Calculated properties

* Zn2InTaN4 (zinc indium tantalum nitride) [Pmn21]: r2SCAN meta-GGA theoretical nonpolar reference bandgap 1.63 eV
* zinc diazide [C2]: r2SCAN meta-GGA theoretical nonpolar reference bandgap 2.18 eV
* SrScPO [Pmc21]: r2SCAN meta-GGA theoretical nonpolar reference bandgap 1.08 eV
* MgMnSe2 (magnesium manganese selenide) [Pna21]: r2SCAN+rVV10 theoretical nonpolar reference bandgap 1.71 eV
* wurtz-stannite MnCu2SiS4: r2SCAN meta-GGA theoretical nonpolar reference bandgap 0.88 eV
* FeSc2VO6 (iron scandium vanadium oxide) [P1]: r2SCAN+U theoretical nonpolar reference bandgap 0.84 eV
* Ca2ZrSnO6 (calcium zirconium tin oxide) [R3]: r2SCAN meta-GGA theoretical nonpolar reference bandgap 4.98 eV
* Y3FeO6 (yttrium iron oxide) [Cmc21]: r2SCAN+U theoretical nonpolar reference bandgap 0.84 eV
* InP4N7 [Pmn21]: r2SCAN meta-GGA theoretical nonpolar reference bandgap 2.41 eV
* La2ZnSnS5 (lanthanum zinc tin sulfide) [Cmc21]: r2SCAN meta-GGA theoretical nonpolar reference bandgap 1.00 eV
* LiAlSe2 [Pna21]: r2SCAN meta-GGA theoretical nonpolar reference bandgap 2.49 eV
* potassium tetrathioantimonate [Cmc21]: r2SCAN+rVV10 theoretical nonpolar reference bandgap 2.67 eV
* dimagnesium silicate [Cmc21]: r2SCAN meta-GGA theoretical nonpolar reference bandgap 5.64 eV
* ZnMgSeS [P3m1]: r2SCAN meta-GGA theoretical nonpolar reference bandgap 1.06 eV
* BiGaO3 (bismuth gallium oxide) [Cm]: r2SCAN meta-GGA theoretical nonpolar reference bandgap 1.81 eV
* Y3ScO6 (yttrium scandium oxide) [Cmc21]: r2SCAN meta-GGA theoretical nonpolar reference bandgap 2.92 eV
* Mg3Al2Se6 [R3]: r2SCAN+rVV10 theoretical nonpolar reference bandgap 1.83 eV
* Ca2ZnAs2 (calcium zinc arsenide) [Cmc21]: r2SCAN meta-GGA theoretical nonpolar reference bandgap 0.59 eV
* BiTeO3F [Pca21]: r2SCAN meta-GGA theoretical nonpolar reference bandgap 0.91 eV
* Bi7Nb3O18 (bismuth niobium oxide) [P1]: r2SCAN meta-GGA theoretical nonpolar reference bandgap 2.15 eV
* Ca2MnWN4 (calcium manganese tungsten nitride) [Pmn21]: r2SCAN meta-GGA theoretical nonpolar reference bandgap 0.87 eV
* LiGe2N3 [Cmc21]: r2SCAN meta-GGA theoretical nonpolar reference bandgap 2.43 eV
* Sr3WN4 [Pmn21]: r2SCAN meta-GGA theoretical nonpolar reference bandgap 1.70 eV
* La3ScO6 [Cmc21]: r2SCAN meta-GGA theoretical nonpolar reference bandgap 2.74 eV
* hexagonal YGaO3 [P63cm]: r2SCAN meta-GGA theoretical nonpolar reference bandgap 3.41 eV
* AgGaO2 [R3m]: r2SCAN meta-GGA theoretical nonpolar reference bandgap 1.10 eV
* BaCaZnAs2 (barium calcium zinc arsenide) [Cmc21]: r2SCAN+rVV10 theoretical nonpolar reference bandgap 0.40 eV
* Ba2BiInS5 (barium bismuth indium sulfide) [Cmc21]: r2SCAN+rVV10 theoretical nonpolar reference bandgap 0.41 eV
* LuY15O24 (lutetium yttrium oxide) [C2]: r2SCAN meta-GGA theoretical nonpolar reference bandgap 3.92 eV
* AgCoS2 (silver cobalt sulfide) [R3m]: r2SCAN meta-GGA theoretical nonpolar reference bandgap 0.62 eV
* InVSbF6 [P3]: r2SCAN+U+rVV10 theoretical nonpolar reference bandgap 1.50 eV